- Sc2MnS4Cl2 in I4/mmm: PET-OMat-S (machine-learned potential) lowest optical-branch frequency at the BZ center (negative for an imaginary mode) -64.76 cm-1
- Ca$_2$ZrSnO$_6$ in P4/mmm, No. 123: rigid-ion Morse (force field) lowest optical-branch frequency at the BZ center (negative for an imaginary mode) -75.48 cm-1
- TiNbN$_2$ in C2/m, No. 12: PET-MAD-S 1.6 (machine-learned potential) lowest optical-branch frequency at the BZ center (negative for an imaginary mode) 122.3 cm-1
- SiGe9 in Imm2: GFN1-xTB (tight binding) lowest optical-branch frequency at the BZ center (negative for an imaginary mode) 55.52 cm-1
- Co2Pt2SnSb in R3m: PET-OMat-S (machine-learned potential) lowest optical-branch frequency at the BZ center (negative for an imaginary mode) 36.50 cm-1
- Nd2S2Te in P-3m1: SevenNet-0 (machine-learned potential) lowest optical-branch frequency at the BZ center (negative for an imaginary mode) 61.34 cm-1
- SrAl$_2$HfO$_6$ in P4/mmm, No. 123: MACE-MPA-0 (machine-learned potential) lowest optical-branch frequency at the BZ center (negative for an imaginary mode) -180.2 cm-1
- ordered Sn$_{0.125}$Si$_{0.875}$ in R3, No. 146, at a pressure of 4.5 GPa: PET-OMat-S (machine-learned potential) lowest optical-branch frequency at the BZ center (negative for an imaginary mode) 74.98 cm-1
- LiCaSb in P4/nmm, No. 129: r²SCAN lowest optical-branch frequency at the BZ center (negative for an imaginary mode) 81.59 cm-1
- SnO in Pmn2$_1$, No. 31, +1.2% equibiaxial strain in (010): rVV10 lowest optical-branch frequency at the BZ center (negative for an imaginary mode) 94.53 cm-1
- Sr$_2$TiZnO$_6$ in P4/mmm, No. 123: MACE-MPA-0 (machine-learned potential) lowest optical-branch frequency at the BZ center (negative for an imaginary mode) -61.86 cm-1
- vacancy-ordered double perovskite Cs$_2$SnCl$_6$: GGA-PBEsol lowest optical-branch frequency at the BZ center (negative for an imaginary mode) 51.30 cm-1